First-principles data

Crystal & Space group & Method & Result \\
\hline
EuNiAtO6 & P312 & r²SCAN+U & magnitude of m$_{s}$(Eu) with SOC 6.00 μB; magnitude of m$_{s}$(Ni) with SOC 1.65 μB; total spin mag. moment incl. SO coupling 7.97 μB per formula unit \\
Pd$_{4}$Pt$_{4}$Au & No. 139 & r2SCAN & magnitude of m$_{s}$(Pd) with SOC 0.00 μB; magnitude of m$_{s}$(Pt) with SOC 0.00 μB; total spin mag. moment incl. SO coupling 0.00 μB per formula unit \\
Mn$_{2}$Pd$_{5}$Au$_{5}$ & No. 12 & r2SCAN & magnitude of m$_{s}$(Mn) with SOC 4.26 μB; total spin mag. moment incl. SO coupling 9.38 μB per formula unit \\
PbMgCrCl6 & Cc & r²SCAN+U+rVV10 & magnitude of m$_{s}$(Cr) with SOC 3.45 μB; total spin mag. moment incl. SO coupling 4.00 μB per formula unit \\
CoPd2Pt & P4/mmm & r2SCAN & magnitude of m$_{s}$(Co) with SOC 2.26 μB; magnitude of m$_{s}$(Pd) with SOC 0.33 μB; total spin mag. moment incl. SO coupling 2.88 μB per formula unit \\
Ba$_{2}$MnPt$_{4}$Sn$_{3}$ & No. 115 & r2SCAN & magnitude of m$_{s}$(Mn) with SOC 4.21 μB \\
MnPt$_{9}$Zn$_{2}$ & No. 123 & r2SCAN & magnitude of m$_{s}$(Mn) with SOC 4.01 μB; total spin mag. moment incl. SO coupling 4.04 μB per formula unit \\
K$_{2}$AcIrO$_{6}$ & No. 12 & r2SCAN & magnitude of m$_{s}$(Ir) with SOC 0.64 μB \\
UPuCl6 & R-3 & r²SCAN+U & magnitude of m$_{s}$(U) with SOC 2.58 μB; magnitude of m$_{s}$(Pu) with SOC 4.60 μB; total spin mag. moment incl. SO coupling 7.75 μB per formula unit \\
HfZrCoIr & No. 216 & r2SCAN & magnitude of m$_{s}$(Co) with SOC 1.70 μB; magnitude of m$_{s}$(Ir) with SOC 0.27 μB; total spin mag. moment incl. SO coupling 1.76 μB per formula unit \\
Ce3Pb2Sn5 & Cmmm & r2SCAN & magnitude of m$_{s}$(Ce) with SOC 0.94 μB; total spin mag. moment incl. SO coupling 2.91 μB per formula unit \\
Hf$_{2}$Mn$_{3}$Ir & No. 166 & r2SCAN & magnitude of m$_{s}$(Mn) with SOC 3.09 μB \\